Simulation summary

According to rVV10, Ca2Br7Cl [P1] has a calculated band gap of 1.85 eV.
At the PBEsol level, Sc4SiSeS2 [P2/m] shows a bulk modulus of 94 GPa.
At the SevenNet-l3i5 (machine-learned potential) level, Nb1 Rh1 [P4/mmm, No. 123] (biaxially strained by -0.8% in the (100) plane) shows a lowest optical phonon at the zone centre (negative if imaginary) of 84.23 cm⁻¹.
According to PBEsol, Ag1 H3 Pd1 [P6_3/mmc, No. 194] has a volume of 9.4 Å³/atom.
According to r2SCAN+D3(BJ), Bi4 Cl1 I3 S4 [P3m1, No. 156] has a formation energy of -0.66 eV/atom.
At the PBEsol level, Au2 Ba1 Hf1 S1 Se3 [P1, No. 1] shows a volume of 26.8 Å³/atom.
According to HSE12+SOC, Ge1 Rh1 Ti1 [P-62m, No. 189] has a density of states within about 0.2 eV of the Fermi level of 0.469 states/eV per atom.
According to HSE06, Au4 Cu1 In7 [P-43m, No. 215] has a formation energy of -0.20 eV/atom.
At the r2SCAN level, Mg2 O5 Zn3 [I4/mmm, No. 139] (biaxially strained by +1% in the (001) plane) shows a mean lattice thermal conductivity at 300 K of 11.86 W/(m K), a lattice thermal conductivity across the c axis at 300 K of 12.97 W/(m K) and a mean lattice thermal conductivity at 300 K with a single isotope of each element of 12.02 W/(m K).
At the PBEsol level, V1 Zn3 [Cmcm, No. 63] shows a formation energy of 0.04 eV/atom.
According to TPSS, Sr4As2HBr [R-3m] has a mean electron effective mass of 0.70 m_e.
According to r2SCAN, Nb3 Rh2 Ti1 [P4mm, No. 99] (cell parameters taken from Hf3TiRh2) (remark: without LO-TO splitting) has a highest zone-center phonon frequency of 219 cm-1.
According to PBEsol, RbScTe2 [P63/mmc] (+1.6% biaxial strain in the (0001) plane) (remark: without LO-TO splitting) has a highest zone-center phonon frequency of 233 cm-1.
At the HISS level, Na1 O1 [C2/m, No. 12] shows a calculated smallest direct gap of 5.176 eV.
According to PBEsol+D3, Al3 N1 P2 [Imm2, No. 44] (at p = 5 GPa) (remark: doubtful: the gap is so narrow that the bands may be crossed or inverted) has a calculated band gap of 0.06 eV.
At the PET-OMat-S (machine-learned potential) level, B8 Cd1 Ta3 [P6/mmm, No. 191] shows a formation energy of -0.39 eV/atom.
At the PET-OMat-S (machine-learned potential) level, B1 Ga1 Nb2 [Cm, No. 8] shows a highest zone-centre vibration of the computed cell of 655.9 cm⁻¹.
According to SevenNet-0 (machine-learned potential), Ca2 Ga1 Pd3 [R-3m, No. 166] has a bulk modulus of 90 GPa.
According to r2SCAN, MgZnSi2P4 [Cm] has a volume of 20.0 Å³/atom.
According to r2SCAN, Au2 In1 Y3 [P4/mmm, No. 123] (+2% (100) biaxial strain, out-of-plane dimension fixed) has a density of states within about 0.2 eV of the Fermi level of 0.575 states/eV per atom, an energy relative to the unstrained cell of 10.17 meV/atom and a mean in-plane stress, positive in tension of 3.224 GPa.
At the vdW-DF2 level, Ga6 Hf1 Zr1 [P4/mmm, No. 123] shows a formation energy of -0.15 eV/atom.
According to LDA+U, Li2 N2 Ti1 [P-3m1, No. 164] (-1.2% [1-100] uniaxial strain) has an energy relative to the unstrained cell of 1.453 meV/atom and a uniaxial stress, positive in tension of -4.621 GPa.
At the vdW-DF3-opt2 level, GeSiC [Imm2] (+3% uniaxial strain along [100]) shows a calculated band gap of 0.00 eV.
At the r2SCAN level, Mg2HgZnTeS3 [Cm] shows a mean electronic relative permittivity of 5.698 and a long-wavelength refractive index (mean over directions) of 2.387.